DFT results

α-Al<sub>2</sub>O<sub>3</sub>, niobium at the aluminum position (Nb<sub>Al</sub>), charge +1, spin 1/2, about C1 symmetry, nucleus: Nb with 6 O at 1.90 to 2.09 Å, part of the defect and with the most spin by r2SCAN on HSE06 geometries (remark: not checked against measurements) => ⁹³Nb quadrupolar coupling constant (C<sub>Q</sub>) -87.8 MHz
monoclinic HfO<sub>2</sub>, carbon–niobium defect pair (C<sub>O</sub>–Nb<sub>Hf</sub>), charge -2, spin 1/2, on the O site with 4 Hf at a mean 2.20 Å, about C1 symmetry, nucleus: Nb with 1 C at 1.99 Å and 6 O at 2.10 to 2.36 Å, part of the defect and with the most spin by HSE06 (remark: not checked against measurements) => ⁹³Nb quadrupolar coupling constant (C<sub>Q</sub>) 98.7 MHz, asymmetry parameter of the electric-field-gradient (EFG) tensor 0.81
monoclinic ZrO<sub>2</sub>, niobium–strontium defect pair (Nb<sub>Zr</sub>–Sr<sub>Zr</sub>), charge -2, spin 1/2, about C1 symmetry, nucleus: Nb with 7 O at 1.94 to 2.29 Å, part of the defect and with the most spin by DD-PBE0 on HSE06 geometries (remark: not checked against measurements) => ⁹³Nb quadrupolar coupling constant (C<sub>Q</sub>) -110 MHz
beta-Si<sub>3</sub>N<sub>4</sub>, niobium at the silicon position (Nb<sub>Si</sub>), charge -1, spin 1, about Cs symmetry, nucleus: Nb with 5 N at 1.96 to 2.60 Å, part of the defect and with the most spin by DD-PBE0 on HSE06 geometries (remark: not checked against measurements) => ⁹³Nb quadrupolar coupling constant (C<sub>Q</sub>) 39.9 MHz